Simulation summary

Formula, Symmetry, Case, Functional, Result
hexagonal Ta₂As, "P-62m, no. 189", -, HSE06, formation energy -0.4 eV/atom
orthorhombic Cu₂CdTiS₂Te₂, "Fmm2, no. 42", at a pressure of 2 GPa, HSE06, computed smallest direct gap 1.125 eV
monoclinic Ti₄RuPtSi₄, "C2/m, no. 12", -, vdW-DF-cx, formation energy -0.8 eV/atom
Ta4AuSiC2, P-6m2, -, r2SCAN, resistivity from phonons at 300 K (in the basal plane) 33.71 μΩ cm; resistivity from phonons at 300 K (along c) 66.60 μΩ cm; electron-phonon coupling constant λ 0.508; electrons' mean free path at 300 K 5.089 nm